Computed values

Compound	Space group	Functional	Shear modulus [GPa]	Young's modulus [GPa]
PtGeTe	P213	r2SCAN+rVV10	76	191
trigonal Na₄BaSrO₄	P3̄m1, no. 164	DFT-r2SCAN	39	98
trigonal MgZn₂N₂	P3̄m1, no. 164	DFT-r2SCAN	66	172
monoclinic CaThSi₂	C2/c, no. 15	DFT-r2SCAN	47	118
triclinic Ag₃Al₅S₉	P1, no. 1	DFT-r2SCAN	21	54
rhombohedral Ta₂WC₃	R3̄m, no. 166	DFT-r2SCAN	221	547
trigonal CsBa₆Ru₃Os₂O₁₈	P3̄m1, no. 164	DFT-PBEsol	38	97
CuPd7S8	P2/m	DFT-r2SCAN	33	90
tetragonal Ti₂MoAu₂	I4/mmm, no. 139	DFT-r2SCAN	43	119
rhombohedral UNbC₂	R3̄m, no. 166	DFT-r2SCAN	140	346
RuOF2	C2/c	DFT-r2SCAN	47	103
NaInGeSe4	Pnma	r2SCAN+rVV10	13	34
orthorhombic NaCoAl₄	Pmma, no. 51	DFT-r2SCAN	40	101
BaSc2Se4	Pnma	DFT-r2SCAN	35	87
trigonal Sb₄As₂Te₃	P3̄m1, no. 164	r2SCAN+D4	23	57
monoclinic Na₃Al(HPO₄)(PO₄)(OH)	C2/m, no. 12	DFT-r2SCAN	35	90
orthorhombic Ba₂Sr₂Ca₂H₇Cl₄F	Pmm2, no. 25	DFT-r2SCAN	25	64
monoclinic GdBi₁₀CrGe₁₂Te₃₆	C2, no. 5	r2SCAN+rVV10	13	33
orthorhombic Pt₃CuAl	Cmcm, no. 63	DFT-r2SCAN	75	203
monoclinic Ac₂GaN₃	C2/c, no. 15	DFT-r2SCAN	61	156
tetragonal Th₃SbN₃	P4₂/mnm, no. 136	DFT-r2SCAN	44	116
monoclinic LiNi₈Ga₃O₁₆	Pm, no. 6	r2SCAN+U	70	187
ScCoSi	Pnma	DFT-r2SCAN	89	217
rhombohedral RbCrO₂	R3̄m, no. 166	DFT-r2SCAN	77	193